Simulation summary

Ga5AlN2P4 (Cm, No. 8), S-on-N substitution (site 1 of 2), 1 in every 6 substituted | DFT (r2SCAN) | length of lattice vector a 13.67 Å | lattice parameter b 3.706 Å | cell length c 8.655 Å | average distance from the dopant site to its 4 nearest neighbors 2.425 Å | relative change in mean atomic volume 3.536 %
LaSe2 (Pma2), Cl substituting for Se (site 1 of 4), 1 in 16 | DFT (r2SCAN) | length of lattice vector a 8.564 Å | lattice parameter b 4.310 Å | cell length c 8.523 Å | average distance from the dopant site to its 5 nearest neighbors 3.201 Å | relative change in mean atomic volume -0.333 %
TlAuSe (C2/m), Sb substituting for Se, 1 in 12 | DFT (r2SCAN) | length of lattice vector a 10.70 Å | lattice parameter b 6.784 Å | cell length c 5.592 Å | average distance from the dopant site to its 2 nearest neighbors 2.603 Å | relative change in mean atomic volume 0.382 %
CaGa4O7 (C2/c), C substituting for O (site 1 of 4), 1 in 14 | hybrid DFT (HSE06) | length of lattice vector a 13.60 Å | lattice parameter b 9.113 Å | cell length c 5.600 Å | average distance from the dopant site to its 2 nearest neighbors 1.937 Å | relative change in mean atomic volume 2.442 %
Fe7Ni (P4/mmm, No. 123) | DFT (PBEsol) | length of lattice vector a 3.960 Å | cell length c 5.617 Å | ρ 8.476 g cm⁻³ | avg. NN distance rNN 2.425 Å | avg. distance from Ni to its 8 NNs 2.433 Å
V4Cr3Ru (Pmmm) | DFT (PBEsol) | length of lattice vector a 2.899 Å | lattice parameter b 4.130 Å | cell length c 8.172 Å | ρ 7.820 g cm⁻³ | avg. NN distance rNN 2.487 Å | avg. distance from V to its 8 NNs 2.514 Å
KAuTe (P63/mmc, No. 194), Cl-on-Te substitution, 1 in every 8 substituted | DFT (r2SCAN) | length of lattice vector a 4.787 Å | cell length c 9.516 Å | average distance from the dopant site to its 3 nearest neighbors 3.202 Å | relative change in mean atomic volume 0.228 %
V2Pt9Ga (P4/mmm, No. 123), Ni-on-Pt substitution (site 1 of 4), 11.1% Ni doping | DFT (PBEsol) | length of lattice vector a 3.857 Å | cell length c 11.41 Å | average distance from the dopant site to its 12 nearest neighbors 2.687 Å | relative change in mean atomic volume -2.789 %